Computed values

crystal & space group & case & functional & remark & result \\
\hline
rutile SnO$_2$ & - & O-site N, net spin 1 μB at charge 0 and 0 μB at charge -1 & HISS + one-dimensional multiphonon theory with HSE06 coupling & other routes probably dominate; depends on where the coupling is taken; such values missed their lab check badly, and real capture can be far faster & direct multiphonon electron capture cross-section at room temperature, charge state 0 2.1e-19 cm² \\
AlN(0001), with three F for every four top Al atoms & - & Si atom (in ClH2Si; bonded to 2 H and Cl, and to F of the surface) of reacted SiH2Cl2 (split into ClH2Si (on Al and F) and Cl (on Al)), coverage 1.00 per nm² & PBEsol ΔSCF on r²SCAN+rVV10 geometries & not checked against measurements; the slab has an unscreened polarization field; other products may be lower & Si 2p3/2 binding energy minus that of Si coordinated by 2 H and 2 Cl in gas-phase SiH$_2$Cl$_2$ 0.89 eV \\
amorphous indium gallium oxide with an atomic In:Ga ratio of 1:1 & - & Ga atom (bonded to 4 O at 1.79 to 1.86 Å), defect-free, quenched sample 7 & r2SCAN meta-GGA & such values missed their lab check; a learned potential made the glass & ⁷¹Ga quadrupole coupling constant (C_Q) 18.7 MHz; EFG tensor asymmetry 0.34 \\
O-site N dopant in amorphous InGaZnO (In/Ga/Zn = 1/1/4) & - & Fermi level at the conduction band minimum, against ½N2 and ½O2 & DD-PBE0 & a learned potential made the glass; not checked against measurements, and a related check on crystals missed & σ(E$_f$) over sites, q = +1 0.39 eV \\
monoclinic HfO$_2$ & P2$_1$/c, monoclinic & defect pair of O-site F and Hf-site Ba, charge 0, spin 1/2, on the O site with 3 Hf at a mean 2.08 Å, about C1 symmetry, nucleus: Hf with 8 O at 2.04 to 2.88 Å, 2.16 Å from the atom with the most spin & PBEsol on HSE06 geometries & this charge is never the stable one; the isotropic part lacks core polarization & A$_{iso}$(¹⁷⁷Hf) -8.73 MHz; ¹⁷⁷Hf dipolar HFC A$_{dip}$ (A∥ = A$_{iso}$ + 2A_dip) -0.41 MHz \\
V_In near the HfO$_2$/In-terminated InAs(001) interface & - & 0.2 Å into the InAs from interface 2, the lower cation-terminated (001) face of InAs against HfO2, at a site bonded to 2 As + 3 O & HSE06 hybrid DFT & one site in one model; includes a wider rearrangement of the stack; the carrier is trapped on other atoms nearby; the defect moves or rebonds away from this site; not converged with the cell's size; this method missed its lab check & spacing of the (q/q−1) and (q+1/q) charge transition levels, U_eff = ε(q/q−1) − ε(q+1/q), at q = 0 -1.57 eV; spacing of the (q/q−1) and (q+1/q) charge transition levels, U_eff = ε(q/q−1) − ε(q+1/q), at q = -1 0.87 eV \\
H$_2$O$_2$* → OOH* + H* on Ir(111) at a MeCp precoverage of 1.9 nm⁻² & - & 1.61 nm² cell & optB88-vdW//rev-vdW-DF2 & the same calculation in rev-vdW-DF2 missed its lab check on clean surfaces' barriers; any barrier to entering the layer is left out & apparent activation energy relative to the gas-phase reactant -0.30 eV \\
α-GaN & - & defect pair of Ga-site Zn and Ga-site Be, charge -1, spin 1/2, about C1 symmetry, nucleus: Ga with 4 N at 1.94 to 1.97 Å, 3.45 Å from the atom with the most spin & HSE06 hybrid DFT & - & C$_Q$(⁶⁹Ga) -10.1 MHz; asymmetry parameter of the electric-field-gradient (EFG) tensor 0.51; net spin within the atom's Voronoi cell -0.002 electrons; site-projected net spin of s character (PAW sphere) -0.001 electrons; p contribution to the site's PAW-sphere spin magnetisation -0.001 electrons; d-orbital spin population in the atom's PAW sphere 0.001 electrons \\
gaseous AlFBr2 & - & name: dibromofluoroaluminium & binary-encounter-Bethe (BEB) theory on G0W0 levels//ωB97X-D3(BJ) & not checked against measurements & total EI cross section (12 eV) 0.131 Å²; total EI cross section (15 eV) 1.76 Å²; total EI cross section (20 eV) 4.64 Å²; total EI cross section (30 eV) 8.32 Å²; total EI cross section (50 eV) 11.0 Å²; total EI cross section (70 eV) 11.4 Å² \\
amorphous gallium zinc oxide with an atomic Ga:Zn ratio of 1:5 & - & Zn atom (bonded to 5 O at 1.97 to 2.33 Å), defect-free, quenched sample 6 & HSE06 on r²SCAN geometries & such values missed their lab check; a learned potential made the glass & nuclear quadrupole coupling constant C_Q of ⁶⁷Zn 25.0 MHz \\
amorphous In-Ga-Zn-O (In:Ga:Zn = 1:3:2) & - & O atom (bonded to 2 Ga and 1 Zn; 2.97 Å from the defect) at interstitial H (charge -1; as H on metal; nearest metals Zn at 1.8 Å, In at 2.0 Å, Zn at 2.0 Å, Ga at 3.1 Å and Zn at 3.6 Å) & r2SCAN meta-GGA & such values missed their lab check; a learned potential made the glass; usually not the lowest form at this charge; includes a lasting rearrangement of the glass & ¹⁷O quadrupolar coupling constant C_Q 5.72 MHz; EFG tensor asymmetry 0.48 \\
HBr adsorption on TiN(111) carrying a complete F overlayer in the positions of the next N plane & - & coverage 1.08 per nm², intact & rev-vdW-DF2 & not checked against measurements; an idealized termination & adsorption energy E$_{ads}$ (negative = exothermic) -0.13 eV \\